First-principles data

Compound  System  Theory  Remark  Ideal tensile strength σ_max (peak normal stress) [GPa]
Ru substituting for Cu at the Σ5 (210)[001] symmetric tilt grain boundary in fcc Cu  one Ru atom per 0.14 nm² of boundary, pulled along its normal at 0 K with the lateral lattice held, 30-site bicrystal 3.6 Å across at its narrowest with boundaries 12 Å apart  RPBE  not checked against measurements; usually a few % past an instability  17.0